According to r2SCAN, a freestanding 1.49 nm (0001) film of elemental ruthenium (space group P6_3/mmc) (7-monolayer film, J ∥ [11-20], 300 K) (remark: not checked against measurements) has a ballistic conductance normalised to width of 30.3 G₀/nm, a ballistic electrical conductance divided by cross-section area of 1.57 ×10¹⁵ S/m², a conductance per unit cross section relative to bulk in the ballistic limit of 1.08 and a σ/σ_bulk in the constant relaxation time approximation with τ = τ_bulk of 0.907.
At the r2SCAN level, a freestanding 0.99 nm (110) film of copper dialuminide (space group I4/mcm) (9-layer slab, Al-terminated on both sides, outermost Al–Al interlayer spacing 1.35 Å before relaxation, ordered O adlayer on the top surface at 4.9 atoms/nm², transport along [001] at 300 K) (remark: not checked against measurements) shows a ballistic conductance normalised to width of 7.25 G₀/nm, a ballistic electrical conductance divided by cross-section area of 0.568 ×10¹⁵ S/m², a conductance per unit cross section relative to bulk in the ballistic limit of 0.509, a σ/σ_bulk in the constant relaxation time approximation with τ = τ_bulk of 0.314 and a G_bal/G_bal,clean along the same crystal direction of 0.622.
According to RPBE on rescaled r²SCAN geometries, a freestanding 0.49 nm (110) film of zirconium(III) nitride (space group Fm-3m) (3-monolayer film, J ∥ [1-10], 300 K) (remark: not checked against measurements) has a ballistic conductance normalised to width of 5.11 G₀/nm, a ballistic electrical conductance divided by cross-section area of 0.809 ×10¹⁵ S/m², a conductance per unit cross section relative to bulk in the ballistic limit of 0.726, a σ/σ_bulk in the constant relaxation time approximation with τ = τ_bulk of 0.388 and a majority-spin fraction of the ballistic conductance of 63 %.
At the PBEsol + non-self-consistent spin-orbit coupling on rescaled r²SCAN geometries level, a freestanding 3.02 nm (0001) film of molybdenum monophosphide (space group P-6m2) (19 atomic layers thick, P-terminated top and bottom, current in the [1-100] direction at 300 K) (remark: not checked against measurements) shows a ballistic conductance normalised to width of 21.7 G₀/nm, a ballistic electrical conductance divided by cross-section area of 0.561 ×10¹⁵ S/m², a conductance per unit cross section relative to bulk in the ballistic limit of 0.906 and a σ/σ_bulk in the constant relaxation time approximation with τ = τ_bulk of 0.668.
According to RPBE on rescaled r²SCAN geometries, a freestanding 0.78 nm (001) film of moly disilicide (space group I4/mmm) (6 atomic planes, both sides ending in Si 1.29 Å above the adjacent Mo plane as cut, ordered H overlayer adsorbed on the upper side at 9.7 atoms nm⁻², current in the [010] direction at 300 K) (remark: not checked against measurements) has a ballistic conductance normalised to width of 7.04 G₀/nm, a ballistic electrical conductance divided by cross-section area of 0.692 ×10¹⁵ S/m², a conductance per unit cross section relative to bulk in the ballistic limit of 6.20 and a σ/σ_bulk in the constant relaxation time approximation with τ = τ_bulk of 3.64.
At the r2SCAN level, a free-standing 0.43 nm thick (112) film of TaP (space group I41md) (4 atomic layers, unlike faces with the top one Ta-terminated, 300 K, current along [1-10]) (remark: not checked against measurements; gapped, so only thermal carriers conduct and the value is very unsure) shows a ballistic conductance normalised to width of 0.127 G₀/nm, a ballistic electrical conductance divided by cross-section area of 0.0226 ×10¹⁵ S/m², a conductance per unit cross section relative to bulk in the ballistic limit of 0.418 and a σ/σ_bulk in the constant relaxation time approximation with τ = τ_bulk of 0.156.
According to PBEsol on rescaled r²SCAN geometries, a freestanding 1.79 nm (100) film of nickel monosilicide (space group Pnma) ([001] transport at 300 K, 28 atomic layers, two Si-terminated surfaces with an as-cut outer Si–Ni interlayer distance of 0.87 Å) (remark: not checked against measurements) has a G_ball/W (ΔEF = -0.2 eV) of 7.25 G₀/nm, a G_ball/W (ΔEF = -0.1 eV) of 8.20 G₀/nm, a G_ball/W (ΔEF = +0.1 eV) of 8.49 G₀/nm and a G_ball/W (ΔEF = +0.2 eV) of 7.92 G₀/nm.
At the PBEsol on rescaled r²SCAN geometries level, a freestanding 1.1 nm (111) film of elemental rhodium (space group Fm-3m) (slab of 5 atomic layers, ordered N adlayer (8 atoms/nm²) on the top surface, 300 K, transport along [10-1]) (remark: not checked against measurements; functionals differ widely on its moments) shows a G_ball/W (ΔEF = -0.2 eV) of 21.5 G₀/nm, a G_ball/W (ΔEF = -0.1 eV) of 23.4 G₀/nm, a G_ball/W (ΔEF = +0.1 eV) of 21.2 G₀/nm and a G_ball/W (ΔEF = +0.2 eV) of 20.8 G₀/nm.
According to r2SCAN, a freestanding 1.04 nm (100) film of ruthenium monoaluminide (space group Pm-3m) (7 atomic layers thick, Al-terminated top and bottom, top side covered with 5.6 ordered H adatoms per nm², current in the [010] direction at 300 K) (remark: not checked against measurements) has a ballistic conductance normalised to width of 10.3 G₀/nm, a ballistic electrical conductance divided by cross-section area of 0.765 ×10¹⁵ S/m², a conductance per unit cross section relative to bulk in the ballistic limit of 0.604, a σ/σ_bulk in the constant relaxation time approximation with τ = τ_bulk of 0.512 and a G_bal/G_bal,clean along the same crystal direction of 1.01.
At the PBEsol on rescaled r²SCAN geometries level, a freestanding 1.29 nm (100) film of nickel monoaluminide (space group Pm-3m) (9 atomic layers thick, Al-terminated top and bottom, top side covered with 6.1 ordered Cl adatoms per nm², current in the [010] direction at 300 K) (remark: not checked against measurements) shows a ballistic conductance normalised to width of 14.4 G₀/nm, a ballistic electrical conductance divided by cross-section area of 0.864 ×10¹⁵ S/m², a conductance per unit cross section relative to bulk in the ballistic limit of 0.868, a σ/σ_bulk in the constant relaxation time approximation with τ = τ_bulk of 0.761 and a G_bal/G_bal,clean along the same crystal direction of 0.903.
At the r2SCAN level, a freestanding 2.34 nm (001) film of titanium disilicide (space group Fddd) ([1-10] transport at 300 K, thickness of 11 atomic layers, lattice parameters ordered a < b < c) (remark: not checked against measurements) shows a ballistic conductance normalised to width of 12.7 G₀/nm, a ballistic electrical conductance divided by cross-section area of 0.419 ×10¹⁵ S/m², a conductance per unit cross section relative to bulk in the ballistic limit of 0.674 and a σ/σ_bulk in the constant relaxation time approximation with τ = τ_bulk of 0.454.
According to r2SCAN, a freestanding 3.1 nm (111) film of copper (space group Fm-3m) (slab of 15 atomic layers, ordered N adlayer (9 atoms/nm²) on the top surface, 300 K, transport along [1-21]) (remark: not checked against measurements; the adsorbed layer is unstable against desorbing as molecules) has a G_ball/W (ΔEF = -0.2 eV) of 37.0 G₀/nm, a G_ball/W (ΔEF = -0.1 eV) of 37.3 G₀/nm, a G_ball/W (ΔEF = +0.1 eV) of 35.9 G₀/nm and a G_ball/W (ΔEF = +0.2 eV) of 33.9 G₀/nm.
At the PBEsol on rescaled r²SCAN geometries level, a freestanding 2.97 nm (111) film of columbium (space group Im-3m) (31-monolayer film, J ∥ [10-1], 300 K) (remark: not checked against measurements; a slightly lower magnetic state may exist) shows a ballistic conductance normalised to width of 28.1 G₀/nm, a ballistic electrical conductance divided by cross-section area of 0.740 ×10¹⁵ S/m², a conductance per unit cross section relative to bulk in the ballistic limit of 0.387 and a σ/σ_bulk in the constant relaxation time approximation with τ = τ_bulk of 0.184.
At the PBEsol + non-self-consistent spin-orbit coupling on rescaled r²SCAN geometries level, a freestanding 1.33 nm (111) film of iridium (space group Fm-3m) (6-monolayer film, J ∥ [10-1], 300 K) (remark: not checked against measurements) shows a ballistic conductance normalised to width of 28.7 G₀/nm, a ballistic electrical conductance divided by cross-section area of 1.68 ×10¹⁵ S/m², a conductance per unit cross section relative to bulk in the ballistic limit of 0.863 and a σ/σ_bulk in the constant relaxation time approximation with τ = τ_bulk of 0.635.
At the PBEsol on rescaled r²SCAN geometries level, a freestanding 0.34 nm (110) film of intermetallic PtAl (space group P2_13) (atomic layers: 6, termination: Al on Al/Pt (both surfaces), as-cut outer layer spacing: 0.65 Å, temperature: 300 K, current direction: [1-10]) (remark: not checked against measurements) shows a ballistic conductance normalised to width of 2.36 G₀/nm, a ballistic electrical conductance divided by cross-section area of 0.530 ×10¹⁵ S/m², a conductance per unit cross section relative to bulk in the ballistic limit of 2.62 and a σ/σ_bulk in the constant relaxation time approximation with τ = τ_bulk of 2.04.
According to PBEsol on rescaled r²SCAN geometries, a freestanding 0.61 nm (100) film of scandium trialuminide (space group Pm-3m) (3 atomic layers thick, Al-terminated top and bottom, top side covered with 6 ordered H adatoms per nm², current in the [011] direction at 300 K) (remark: not checked against measurements) has a G_ball/W (ΔEF = -0.2 eV) of 5.53 G₀/nm, a G_ball/W (ΔEF = -0.1 eV) of 5.46 G₀/nm, a G_ball/W (ΔEF = +0.1 eV) of 5.33 G₀/nm and a G_ball/W (ΔEF = +0.2 eV) of 4.81 G₀/nm.
At the PBEsol + non-self-consistent spin-orbit coupling on rescaled r²SCAN geometries level, a freestanding 3.04 nm (110) film of elemental tantalum (space group Im-3m) (13-monolayer film, J ∥ [001], 300 K) (remark: not checked against measurements; a lower magnetic state may have been missed) shows a ballistic conductance normalised to width of 66.2 G₀/nm, a ballistic electrical conductance divided by cross-section area of 1.70 ×10¹⁵ S/m², a conductance per unit cross section relative to bulk in the ballistic limit of 0.912 and a σ/σ_bulk in the constant relaxation time approximation with τ = τ_bulk of 0.833.
According to RPBE on rescaled r²SCAN geometries, a freestanding 3.02 nm (0001) film of osmium (space group P6_3/mmc) (14-monolayer film, J ∥ [1-100], 300 K) (remark: not checked against measurements) has a G_ball/W (ΔEF = -0.2 eV) of 48.2 G₀/nm, a G_ball/W (ΔEF = -0.1 eV) of 46.5 G₀/nm, a G_ball/W (ΔEF = +0.1 eV) of 47.6 G₀/nm and a G_ball/W (ΔEF = +0.2 eV) of 48.7 G₀/nm.
According to PBEsol on rescaled r²SCAN geometries, a freestanding 1.24 nm (111) film of nickel disilicide (space group Fm-3m) ([10-1] transport at 300 K, 12 atomic layers, two Si-terminated surfaces with an as-cut outer Si–Ni interlayer distance of 0.78 Å) (remark: not checked against measurements) has a ballistic conductance normalised to width of 8.39 G₀/nm, a ballistic electrical conductance divided by cross-section area of 0.522 ×10¹⁵ S/m², a conductance per unit cross section relative to bulk in the ballistic limit of 0.894 and a σ/σ_bulk in the constant relaxation time approximation with τ = τ_bulk of 0.818.
According to r2SCAN, a freestanding 2.41 nm (0001) film of tungsten monocarbide (space group P-6m2) (17 atomic layers thick, W-terminated top and bottom, current in the [1-100] direction at 300 K) (remark: not checked against measurements) has a G_ball/W (ΔEF = -0.2 eV) of 12.4 G₀/nm, a G_ball/W (ΔEF = -0.1 eV) of 10.9 G₀/nm, a G_ball/W (ΔEF = +0.1 eV) of 8.46 G₀/nm and a G_ball/W (ΔEF = +0.2 eV) of 7.67 G₀/nm.
At the r2SCAN level, a freestanding 2.24 nm (110) film of wolfram (space group Im-3m) (10-monolayer film, J ∥ [1-1-1], 300 K) (remark: not checked against measurements) shows a ballistic conductance normalised to width of 27.6 G₀/nm, a ballistic electrical conductance divided by cross-section area of 0.953 ×10¹⁵ S/m², a conductance per unit cross section relative to bulk in the ballistic limit of 1.14 and a σ/σ_bulk in the constant relaxation time approximation with τ = τ_bulk of 0.949.
According to PBEsol on rescaled r²SCAN geometries, a free-standing 1.02 nm thick (100) film of RuSi (space group Pm-3m) (7 atomic layers, both faces Si-terminated, 300 K, current along [010]) (remark: not checked against measurements; functionals differ widely on its moments) has a G_ball/W (ΔEF = -0.2 eV) of 9.54 G₀/nm, a G_ball/W (ΔEF = -0.1 eV) of 11.2 G₀/nm, a G_ball/W (ΔEF = +0.1 eV) of 11.1 G₀/nm and a G_ball/W (ΔEF = +0.2 eV) of 10.6 G₀/nm.
At the RPBE on rescaled r²SCAN geometries level, a freestanding 1.79 nm (100) film of aluminium (space group Fm-3m) (9-monolayer film, J ∥ [011], 300 K) (remark: not checked against measurements) shows a G_ball/W (ΔEF = -0.2 eV) of 30.9 G₀/nm, a G_ball/W (ΔEF = -0.1 eV) of 31.5 G₀/nm, a G_ball/W (ΔEF = +0.1 eV) of 33.5 G₀/nm and a G_ball/W (ΔEF = +0.2 eV) of 34.2 G₀/nm.
According to PBEsol on rescaled r²SCAN geometries, a freestanding 0.73 nm (110) film of metallic silver (space group Fm-3m) (5-monolayer film, J ∥ [001], 300 K) (remark: not checked against measurements) has a G_ball/W (ΔEF = -0.2 eV) of 7.20 G₀/nm, a G_ball/W (ΔEF = -0.1 eV) of 7.38 G₀/nm, a G_ball/W (ΔEF = +0.1 eV) of 7.69 G₀/nm and a G_ball/W (ΔEF = +0.2 eV) of 7.72 G₀/nm.